First-principles data

According to MACE-MPA-0 (machine-learned potential), C1 Fe2 Si2 Tb2 (010) (space group C2/m, No. 12) (3.9 Å thin film) has a surface energy of 1.80 J/m2.

At the DFT (r2SCAN) level, B1 Te4 Zr4 (010) (space group C2/m, No. 12) (3.7 Å thin film) (remark: doubtful: it includes the strain energy of another functional's geometry) shows a surface energy of 0.89 J/m2.

At the DFT (r2SCAN) level, Al2 Co1 Ni2 (0001) (space group R3̄m, No. 166) (9.7 Å thin film) shows a surface energy of 1.87 J/m2.

At the hybrid DFT (HSE06) level, trirutile-type MgBi₂O₆ (001) (4.9 Å thin film) shows a surface energy of 1.60 J/m2.